Q: What does LAK on r²SCAN geometries give for Ge-site-doped SiGe (F-43m) with 3.7×10²⁰ V atoms per cm³ (1.56% of that sublattice) (ordered alloy, neutral dopants in a periodic supercell, undoped r2SCAN lattice parameters, without SOC) (remark: not checked against measurements)?
A: The CBM weight on V is 8.4 % and the CBM exchange splitting ΔEex (minority − majority) is -0.030 eV.

Q: What does TASK on r²SCAN geometries give for ZnO (P63mc) with V on 2.78% of the Zn sites (1.2×10²¹ cm⁻³) (periodic array of neutral dopants, at the undoped r2SCAN lattice, no spin-orbit coupling) (remark: not checked against measurements)?
A: The CBM weight on V is 0.8 % and the CBM exchange splitting ΔEex (minority − majority) is 0.036 eV.